Calculated properties

Formula  Symmetry  Method  Plasma frequency of the conduction electrons [eV]
AuSnTe  Pca21  r2SCAN, from the optical spectrum  3.72
HfSeI  P42/mmc  r2SCAN, from the optical spectrum  2.88
ScTi2N  Cmmm  r2SCAN+rVV10, from the optical spectrum  3.76
Zr5Sn4  P63/mcm  r2SCAN, from the optical spectrum  2.88